Simulation summary

Q: What does HSE06 with spin-orbit coupling give for HgZnPb2Sb4 [I-4]?
A: The HSE06 energy separation between the Fermi level and the nearest Weyl or Dirac point is 0.25 eV, the HSE06 separation of the Weyl nodes closest to the Fermi level is 0.023 Å⁻¹, the minimum HSE06 gap on a sphere enclosing the nearest Weyl or Dirac point is 0.002 eV and the base-10 logarithm of the electron carrier concentration per cubic centimeter at 300 K, calculated with the HSE06 hybrid functional is 20.1.